Computed values

## a-InGaZnO4 (cooling rate 3 K/ps), O atom (bonded to 1 In, 1 Ga and 2 Zn; 2.96 Å from the defect) at an O vacancy holding one H (charge -1; as H on metal; the missing O was bonded to 2 Ga and 1 Zn; nearest metals Ga at 1.6 Å, Zn at 1.7 Å, Ga at 2.1 Å, Ga at 3.1 Å and Zn at 3.5 Å)
r²SCAN results
remark: such values missed their lab check; a learned potential made the glass; it may ionize in a larger cell; metals trap two of the electrons, and in HSE06 such forms are almost never as stable as charge +1; the sign means little, as η is near 1
¹⁷O quadrupole coupling constant (C_Q): 2.11 MHz
quadrupole asymmetry parameter η: 0.90

## D022-Ga3Ti
RPBE + Boltzmann transport results
remark: the same calculation in r2SCAN missed its lab check
ρph along the a axis at 673 K: 32.2 uOhm cm
electrical resistivity due to phonon scattering at 673 K, current along c: 35.9 uOhm cm
phonon-limited electrical resistivity at 673 K, averaged over directions: 33.3 uOhm cm

## amorphous In-Ga-Zn oxide (In:Ga:Zn = 2:1:2), Ga atom (bonded to 4 O at 1.83 to 1.88 Å), defect-free, quenched sample 2
r²SCAN results
remark: such values missed their lab check; a learned potential made the glass
NQCC C_Q for Ga-71: 22.1 MHz
quadrupole asymmetry parameter η: 0.03

## clean Ru(0001) surface, reaction [C2H3O2]* + Hf(OtBu)4 → OtBu* + [C2H3O2]Hf(OtBu)3* (Hf(OtBu)4 = tetrakis(tert-butoxo)hafnium) at a full inhibitor layer of acetic acid (bound by AcOH → C2H3O2* + ½ H2; 7.6 per nm²), less one molecule per cell,, 1.57 nm² cell, gas at 10 Pa
transition-state theory on rev-vdW-DF2//r2SCAN+rVV10 results
remark: not checked against measurements; from a constrained structure, not a true saddle; its electronic state is in doubt; with estimated vibrations
log10 of the forward rate constant from the adsorbed state (s⁻¹) at 250 °C: -37.8

## Mg and Ti co-doped wurtzite GaN (25% and 25% of cation sites, respectively), stress-free, one quasi-random Ga24Mg12Ti12N48 cell
DFT-LDA results
remark: not checked against measurements
lattice parameter a: 3.231 angstrom
lattice constant c: 5.119 angstrom

## amorphous In-Ga-Zn oxide (In:Ga:Zn = 4:1:1), O atom (bonded to 3 In and 1 Zn; 2.79 Å from the defect) at interstitial H (charge -1; as H on metal; nearest metals Zn at 1.6 Å, In at 1.8 Å, In at 3.0 Å, Ga at 3.2 Å and In at 3.2 Å)
r²SCAN results
remark: such values missed their lab check; a learned potential made the glass; usually not the lowest form at this charge
¹⁷O quadrupole coupling constant (C_Q): 1.91 MHz
quadrupole asymmetry parameter η: 0.83

## diamond cubic Si (Fd-3m), As on Si's site next to Pt on Si's site, charge 0, spin 1/2, about Cs symmetry, nucleus: Si with 3 Si at 2.34 to 2.36 Å and 1 As at 2.38 Å, 3.88 Å from the atom with the most spin, mean of 2 alike
PBEsol on HSE06 geometries results
Voronoi spin population of the atom: 0.016 electrons

## atomic F on the Si-terminated tetragonal MoSi2(112) surface, 1.2 F atoms/nm², most stable site
rev-vdW-DF2 results
z(F) − z(top atoms of clean surface): 1.75 angstrom
r(F–nearest Si): 1.64 angstrom
Bader charge of the fluorine atom: -0.85 e

## amorphous multicomponent oxide with In, Ga and Zn cations in a mole ratio of 3:1:1, O vacancy (charge +1; the missing O was bonded to 4 In; nearest metals In at 2.2 Å, In at 2.2 Å, In at 2.3 Å, In at 2.3 Å and Ga at 3.8 Å)
r²SCAN results
remark: not checked against measurements; a learned potential made the glass; it may ionize in a larger cell; this form is never the stable one in HSE06
rms width of the whole ESR spectrum from In, Ga and H hyperfine coupling: 397.0 mT
rms width of the whole ESR spectrum from In, Ga and H hyperfine coupling with the dominant nucleus omitted: 20.6 mT
participation ratio P of the spin distribution (~170-atom cell, whole cell = 1): 0.040

## dissociative electron attachment to gas-phase HfF(NH2) yielding F⁻ and Hf(NH2)
ωB97M-V//ωB97X-D3(BJ) results
remark: not checked against measurements; the spin-orbit correction may lower a closed shell slightly too much
thermodynamic threshold (T = 0 K): 3.51 eV

## cubic Rh (metallic rhodium) (Fm-3m, cubic), free-standing 0.76 nm thick (100) film, 4 atomic layers, with 6.9 N atoms/nm² adsorbed in an ordered layer on the top face
r²SCAN results
remark: not checked against measurements; for the clean film: magnetic here, unlike the bulk, perhaps spuriously
nitrogen adsorption energy ΔE_ads per adatom (referenced to ½ N2, negative if favorable, without zero-point correction): -0.72 eV

## surface reaction N2O_ads → N2_ads + O_ads on single-crystal Cu(111)
RPBE//rev-vdW-DF2 results
remark: the saddle is mainly another motion than the bond's breaking
ETS − EIS, with the adsorbed reactant as initial state: 0.76 eV
transition-state energy referenced to the vapor-phase reactant: 0.86 eV

## GaN (gallium(III) nitride), interstitial silver atom (Ag_i)
HSE results
remark: this charge state isn't settled
shortest Ag–N bond length, q = +2: 2.07 angstrom

## single C adatom on 1L-WSe2
r2SCAN+rVV10 results
remark: not checked against measurements; one such structure, met by chance
adsorption energy from the free atom, once it has entered or rearranged the surface: -4.588 eV

## gas-phase ligand exchange Cu(acac)2 + AlH(CH3)2 → CuH(acac) + Al(acac)(CH3)2, acac: acetylacetonate
PW6B95-D3(BJ)//ωB97X-D3(BJ) results
remark: not checked against measurements
transition-state enthalpy at 298 K (relative to the separated reactants, doublet path, step 1 of 2): -104.9 kJ/mol

## c-HfO2 (110) slab in vacuum (Fm-3m, 7 cation layers), bare, held to its symmetry
HSE06 on r2SCAN+rVV10 geometries results
remark: not checked against measurements; keeps its phase only while its symmetry is held; the k-mesh can miss a band edge
EA (bulk band edge, mean of both faces): 0.88 eV

## clean rutile-SnO2(110) slab, Cl atom (in Cl3Hf; bonded to Hf) of the adsorbed product of the step HfCl4 → HfCl3* + Cl*, coverage 0.78 per nm²
r2SCAN on r2SCAN+rVV10 geometries results
remark: the product may have lower forms
Q_Bader of Cl (ground state): -0.58 e
atoms-in-molecules (AIM) charge on Cl with the core vacancy present and its charge counted: 0.13 e
number of electrons gained by the adsorbate on core-hole formation from Bader analysis, which overestimates the charge transfer: 0.29

## gas-phase reaction [InH2(SH)]2 → 2 InH2(SH)
a collision-limit estimate on ωB97M(2)//PBE0-D3(BJ) results
remark: not checked against measurements
common logarithm of an upper bound on the high-pressure-limit rate constant in s⁻¹ at 200 °C: 3.3
common logarithm of an upper bound on the high-pressure-limit rate constant in s⁻¹ at 300 °C: 6.0
common logarithm of an upper bound on the high-pressure-limit rate constant in s⁻¹ at 400 °C: 7.9

## gaseous CaBr⁺, singlet, cation of: calcium monobromide
ωB97X-D3(BJ) results
R_Ca–Br: 2.456 angstrom

## (110) surface of molybdenum with a 2×1 superstructure of oxygen in threefold hollows at half-monolayer coverage, C atom (bonded to H and 2 C; C-C 1.39 to 1.46 Å) of intact adsorbed MgCp2, coverage 0.89 per nm²
r2SCAN ΔSCF on r2SCAN+rVV10 geometries results
remark: not checked against measurements; partly dissociated, with a bond stretched by over 18%
core-level C 1s binding-energy shift (relative to C bonded to H, 2 C and Mg in gaseous MgCp2, after adding the adsorbate-free surface's work function): -0.93 eV
initial-state part of the C 1s shift (relative to C bonded to H, 2 C and Mg in gaseous MgCp2, after adding the adsorbate-free surface's work function): 1.69 eV
final-state (screening) part of the C 1s shift (relative to C bonded to H, 2 C and Mg in gaseous MgCp2, after adding the adsorbate-free surface's work function): -2.62 eV

## AlN, layered hexagonal, buckling suppressed by constraint, Y dopant on 16.7% of cation sites, clamped to the wurtzite phase's (0001) plane at -2% biaxial strain, one quasi-random Al40Y8N48 cell
r2SCAN+rVV10 results
remark: not checked against measurements
energy relative to the wurtzite film: 534.5 meV per formula unit

## a-GaZnO (Ga:Zn = 1:5), Ga atom (bonded to 4 O at 1.78 to 1.97 Å), defect-free, quenched sample 1
HSE06 on r2SCAN geometries results
remark: such values missed their lab check; a learned potential made the glass
NQCC C_Q for Ga-71: 28.0 MHz

## amorphous multicomponent oxide with In, Ga and Zn cations in a mole ratio of 1:2:1, O atom (bonded to 3 Ga; 2.88 Å from the defect) at an O vacancy (charge +2; the missing O was bonded to 1 In and 2 Ga; nearest metals In at 1.8 Å, Ga at 2.1 Å, Ga at 2.9 Å, Zn at 3.2 Å and Ga at 3.3 Å)
r²SCAN results
remark: not checked against measurements; a learned potential made the glass; without the cell's charged background, about 0.2 eV higher per unit of positive charge; with the core hole its sign may differ
initial-state ΔBE(O 1s) vs. the O mean in the defect-free film: -0.20 eV
initial-state ΔBE(O 1s) vs. the same atom without the defect: -0.04 eV

## gas-phase reaction SiMe3(StBu) → SiMe3(SH) + Me2C=CH2
ωB97M(2)//PBE0-D3(BJ) results
remark: not checked against measurements
ΔH‡ (298 K), one step: 239.7 kJ mol⁻¹

## GaP (gallium(III) phosphide), hydrogen atom occupying a phosphorus lattice site (H_P), neutral, H relaxed off the site, like an interstitial beside a vacancy, 1e20 defects/cm³
PBEsol (partly with r2SCAN force constants) + T-matrix and Boltzmann transport results
remark: the same calculation in r2SCAN missed its lab check
mean defect-induced phonon scattering rate at 0.5 THz: 0.044 ns⁻¹
mean defect-induced phonon scattering rate at 1 THz: 0.88 ns⁻¹
mean defect-induced phonon scattering rate at 1.5 THz: 7.8 ns⁻¹
mean defect-induced phonon scattering rate at 2 THz: 83 ns⁻¹
mean defect-induced phonon scattering rate at 3 THz: 77 ns⁻¹

## adsorbed H2O + adsorbed F → adsorbed HF + adsorbed OH on Al-terminated θ-CuAl2(001)
rev-vdW-DF2 results
remark: not checked against measurements
ΔE_rxn (species adsorbed separately): 0.65 eV

## H2S on Ge(100)-(2×1) with each dimer atom capped by a single H, coverage 0.78 per nm², intact
rev-vdW-DF2//r2SCAN+rVV10 results
remark: not checked against measurements
ΔE_ads (negative means binding): -0.20 eV

## Mo on W's site in amorphous WN, mean over sites
RPBE on r2SCAN geometries results
remark: not checked against measurements; a learned potential made the glass
substitutional formation energy referenced to bulk Mo and bulk W: -0.37 eV

## am-Ga2O3, O atom (bonded to 3 Ga; 3.26 Å from the defect) at an O vacancy holding one H (charge +1; as H on metal; the missing O was bonded to 3 Ga; nearest metals Ga at 1.9 Å, Ga at 2.2 Å, Ga at 2.3 Å, Ga at 3.3 Å and Ga at 3.7 Å)
HSE06 on r2SCAN geometries results
remark: such values missed their lab check; a learned potential made the glass
¹⁷O quadrupole coupling constant (C_Q): 4.91 MHz

## Si-doped polar orthorhombic HfO2 (Pca2₁) with Si on 6.25% of cation sites, (111) film at -2% biaxial strain, one quasi-random Hf30Si2O64 cell
r2SCAN+rVV10 results
remark: not checked against measurements
one third of the trace of the static dielectric tensor at fixed strain: 22.8
out-of-plane static relative permittivity of the film, strain-clamped: 24.6
mean optical dielectric constant: 4.65
εaa(0) at fixed strain, a being the long axis: 17.9
ε22^S (static): 23.7
static dielectric constant along the polar c axis at fixed strain: 27.0

## alpha-aluminium oxide, vacancy on O's site, charge +2
GGA-PBEsol results
remark: a lower structure may have been missed; this charge state may not be the stable one
aluminum–vacancy separation for the 4 closest aluminum atoms: 2.15 angstrom

## Cl loss from SiClI3* to give SiI3* and Cl* on Si-terminated C49-TiSi2(021) (a axis shortest, b axis longest)
harmonic transition-state theory on r2SCAN+rVV10//rev-vdW-DF2 results
remark: the same calculation in rev-vdW-DF2 missed its lab check on barriers; the path may rise further; only an estimate, as no saddle converged; further bonds break past the saddle
log10 of the forward rate constant in s⁻¹ at 200 °C: 9.6
log10 of the forward rate constant in s⁻¹ at 300 °C: 10.1
log10 of the forward rate constant in s⁻¹ at 400 °C: 10.4
log10 of the probability of reaction per surface impingement from the gas at 300 °C: -2.6